According to WC, a (110) slab of orthorhombic Al3Cu2In (space group Fmm2) (6.5 Å thin film) (remark: doubtful) has a density of states within about 0.2 eV of the Fermi level of 0.301 states/eV per atom.

According to DFT-PBEsol, trigonal AlGa4InN6 (space group P3m1) has a bulk modulus of 178 GPa.